Q: What does RPBE give for monoclinic As2In4PSb (Pm) (remark: doubtful: it includes the strain energy of another functional's geometry)?
A: The ΔH_mix relative to In2PAs (R3m) and In2SbAs (R3m) is 14.11 meV atom⁻¹.